formula, symmetry, system, theory, remark, result
anatase (titanium dioxide), -, "Cr-on-Ti substitution (CrTi), total spin moment of 1 μB in the +3 charge state and 2 μB in the +2 charge state", DD-r²SCAN, the same atoms are lower as another defect; the spin is unsure; such values missed their lab check, "Franck–Condon relaxation energy in charge state +3 after a vertical transition from charge state +2 0.92 eV; HR factor, q = +3, starting at the q = +2 geometry 23; effective phonon energy ħΩ in charge state +3, along the +3/+2 configuration coordinate 33 meV; Franck–Condon relaxation energy in charge state +2 after a vertical transition from charge state +3 1.19 eV; HR factor, q = +2, starting at the q = +3 geometry 32; effective phonon energy ħΩ in charge state +2, along the +3/+2 configuration coordinate 33 meV"
CH3CCHCCH2 adsorbed on Al-terminated Ni2Al3(10-11), -, -, rev-vdW-DF2, this method missed its lab check, formation energy w.r.t. CH4(g) + H2(g) 4.20 eV
amorphous ternary oxide containing gallium and zinc in a mole ratio of 1 to 1, -, "H atom (neighbours Ga at 1.56 Å (which has 3 O); nearest O at 2.40 and 2.72 Å) at an O vacancy with one H 3.2 Å away (charge 0; as H on metal; the missing O was bonded to 2 Ga and 1 Zn; the metals nearest to the vacant site are Ga at 1.6 Å, Zn at 1.7 Å, Zn at 2.6 Å, Ga at 3.1 Å and Ga at 3.2 Å)", r2SCAN meta-GGA, a learned potential made the glass; this form is never the stable one in HSE06, spin-up minus spin-down s-electron count in the atomic PAW sphere 0.014 electrons
"hydroxylated hexagonal La2O3(0001), with 10.0 OH per nm²", -, "reaction O-H* + HfCp(NMe2)3 → O-Hf(C5H5)(NMe2)2* + HNMe2 (first ligand exchange), simulation box cross-sectional area: 1.20 nm2", transition-state theory on HSE06-D3(BJ)//r²SCAN+rVV10, r2SCAN+rVV10 missed its lab check on barriers, log10 of the first-order rate constant in s⁻¹ for barrier crossing from the adsorbed state at 100 °C 10.4; log10 of the first-order rate constant in s⁻¹ for barrier crossing from the adsorbed state at 200 °C 11.0; log10 of the first-order rate constant in s⁻¹ for barrier crossing from the adsorbed state at 300 °C 11.4; log10 of the first-order rate constant in s⁻¹ for barrier crossing from the adsorbed state at 400 °C 11.7
"N/CoSi2(111) (Si-Co-Si trilayer termination) at 3.6 N nm⁻², from the clean surface", -, "periodic surface cell, 1.10 nm² in area", r²SCAN+rVV10, "a rebuilt layer, which a real surface needn't reach; from a provisional projection; this coverage is unstable against its neighbours, or a lower structure was missed", mean N-Si ICOHP for added N bonded to 3 Si -7.48 eV; average N–Si ICOBI of added N atoms coordinated to 3 Si 0.81
AlP (F-43m) with a substitutional carbon concentration of 1.5×10²¹ cm⁻³ (6.25% of the aluminum sublattice), -, "periodically repeated neutral dopants, lattice constants fixed at the undoped r2SCAN values, no SOC", HSE06 on r²SCAN geometries, not checked against measurements, C character at the bottom of the conduction band 3.9 %; energy of the minority-spin conduction band edge relative to the majority-spin edge 0.075 eV
amorphous In-Ga-Zn oxide (In:Ga:Zn = 2:1:3), -, "In atom (bonded to 6 O; 3.96 Å from the defect) at an O vacancy (charge 0; the missing O was bonded to 2 In and 2 Zn; nearest metals In at 1.6 Å, Zn at 1.8 Å, In at 2.3 Å, Zn at 2.5 Å and Zn at 3.4 Å)", r2SCAN meta-GGA, "such values missed their lab check, which had only other elements; a learned potential made the glass", quadrupole coupling constant C_Q of ¹¹⁵In 143 MHz; quadrupolar asymmetry parameter ηQ 0.31
HfZrO4, Pc, "F on O's site next to La on Zr's site, polar orthorhombic phase, Hf and Zr in alternate (001) planes, charge -1, spin 1/2, on the O site with 1 Hf and 2 Zr at a mean 2.11 Å, about C1 symmetry, nucleus: Zr with 7 O at 2.07 to 2.22 Å, 3.3 Å from the atom with the most spin", PBEsol on HSE06 geometries, "hardly checked against measurements for such a metal; this charge is never the stable one; much of the isotropic part may be the PAW potential's error; the isotropic part is numerically unsure by about 3 MHz; the orbital term is left out, and may be large; the isotropic part lacks core polarization", isotropic ⁹¹Zr HFCC 20.7 MHz